compound & case & theory & restoring force F acting on the recoiling Si atom at 80.44 fs [eV/Å] & restoring force F acting on the recoiling Si atom at 107.01 fs [eV/Å] & restoring force F acting on the recoiling Si atom at 138.81 fs [eV/Å] \\
\hline
bare C54-TiSi2(001) & recoil ejection of Si from the surface, kick along the outward normal to the Si atom, which has 4 Si-Ti and 3 Si-Si bonds to the surface and is outermost, 1.57 nm² cell at 0 K, one trajectory after a recoil of 5.949 eV & r²SCAN molecular dynamics & 0.86 & 0.54 & 0.28 \\